Simulation summary

BaO3Pd (space group P63mc, hexagonal)
functional: PBEsol
lowest optical phonon at the zone centre (negative if imaginary): 81.95 cm⁻¹
mean electronic relative permittivity: 5.746
long-wavelength refractive index (mean over directions): 2.397

CCl2N2Pb2 (space group C2/m, monoclinic)
functional: r²SCAN
lowest optical phonon at the zone centre (negative if imaginary): 47.36 cm⁻¹

GaMgZn (space group I4mm, tetragonal)
functional: PET-OMat-S (machine-learned potential)
remark: doubtful: it relaxed to a cell whose proportions differ from the given one's by over 8%
lowest optical phonon at the zone centre (negative if imaginary): 96.19 cm⁻¹

AuBi2CuO2Se2 (space group P-4m2, tetragonal)
functional: PBEsol
lowest optical phonon at the zone centre (negative if imaginary): -62.39 cm⁻¹

Co3Pt7 (space group C2/m)
functional: EAM (force field)
lowest optical phonon at the zone centre (negative if imaginary): 62.80 cm⁻¹

Co2Mg2Sn (space group P4/mbm, tetragonal)
functional: SevenNet-l3i5 (machine-learned potential)
lowest optical phonon at the zone centre (negative if imaginary): 31.96 cm⁻¹

C2H6Hg2O6S2 (space group C2/c, monoclinic), P = 1.5 GPa
functional: rVV10
lowest optical phonon at the zone centre (negative if imaginary): 28.28 cm⁻¹

SrTl2Se2O8 (space group R-3m)
functional: PBEsol
lowest optical phonon at the zone centre (negative if imaginary): -63.08 cm⁻¹
mean electronic relative permittivity: 3.852
long-wavelength refractive index (mean over directions): 1.963
birefringence (extraordinary less ordinary index): 0.057

Ca2CuLaSe4 (space group Cmmm, orthorhombic)
functional: PET-OMAD-S (machine-learned potential)
lowest optical phonon at the zone centre (negative if imaginary): -76.81 cm⁻¹

MgRb2S4Zn2 (space group C2/m, monoclinic)
functional: SevenNet-0 (machine-learned potential)
lowest optical phonon at the zone centre (negative if imaginary): 38.52 cm⁻¹

Co2FePd (space group P3m1, trigonal)
functional: PET-OMat-S (machine-learned potential)
lowest optical phonon at the zone centre (negative if imaginary): 61.53 cm⁻¹

CrNi6Y (space group P4/mmm, tetragonal)
functional: PBEsol
lowest optical phonon at the zone centre (negative if imaginary): 102.6 cm⁻¹

RuTaO4 (space group P2/c)
functional: PBEsol
lowest optical phonon at the zone centre (negative if imaginary): -109.9 cm⁻¹

FeInSc3 (space group Pm-3m, cubic)
functional: PET-OMat-S (machine-learned potential)
lowest optical phonon at the zone centre (negative if imaginary): 56.78 cm⁻¹

Au2BaO3SeSn (space group P1, triclinic)
functional: SevenNet-0 (machine-learned potential)
lowest optical phonon at the zone centre (negative if imaginary): 39.95 cm⁻¹

Al6IrRhW4 (space group P-3m1, trigonal)
functional: PET-OMAD-S (machine-learned potential)
lowest optical phonon at the zone centre (negative if imaginary): 82.75 cm⁻¹